{"formula": "Al2Cu3Ti(10-10)", "sg": "P63/mmc", "case": "7.1 Å film", "xc": "LDA", "work function [eV]": 4.52}
{"formula": "Sc2SbTe", "sg": "R3m", "case": "neutral Te vacancy, 28-atom cell", "xc": "r²SCAN", "mean outward shift of the defect site's first shell of neighbours [Å]": 0.100, "largest shift of a host atom [Å]": 0.309}
{"formula": "V2Ba3O8", "sg": "R-3m", "case": "substitutional lutetium on the vanadium site, 1 in 4", "xc": "r²SCAN", "substitution energy [eV]": 4.91}
{"formula": "GaRh2CaGe", "sg": "I4mm", "case": "neutral rhodium antisite on the germanium site, 25-atom cell, from the pure elements", "xc": "PBEsol", "formation energy [eV]": 2.30}
{"formula": "Cu3Pd(10-10)", "sg": "P63/mmc", "case": "9.0 Å film", "xc": "PBEsol", "work function [eV]": 5.01}
{"formula": "Ag4Sr", "sg": "I4/mmm", "xc": "PBEsol", "density of states within about 0.2 eV of the Fermi level [states/eV per atom]": 0.374}
{"formula": "AlGaCu4TiSc", "sg": "P4/mmm", "case": "substitutional lead on the aluminum site, 1 in 4", "xc": "GAM", "remark": "doubtful: it includes the strain energy of another functional's geometry", "substitution energy [eV]": 1.88}
{"formula": "In3Sc2Ca", "sg": "P4/mmm", "case": "substitutional barium on the calcium site, 1 in 4", "xc": "r²SCAN", "density of states within about 0.4 eV of the Fermi level [states/eV per atom]": 0.650}
{"formula": "Pb2CaBr6", "sg": "C2/m", "xc": "LDA", "bulk modulus [GPa]": 24}
{"formula": "VHf4C5(001)", "sg": "I4/mmm", "case": "11.2 Å film", "xc": "vdW-DF3-opt2", "density of states within about 0.2 eV of the Fermi level [states/eV per atom]": 0.284}
{"formula": "Cu2AuMg(100)", "sg": "I4/mmm", "case": "3.9 Å film", "xc": "PBEsol", "work function [eV]": 4.04}
{"formula": "HfZrO4", "sg": "I41/amd", "case": "(110) surface, 3.6 Å film", "xc": "PBEsol", "calculated smallest direct gap [eV]": 3.522}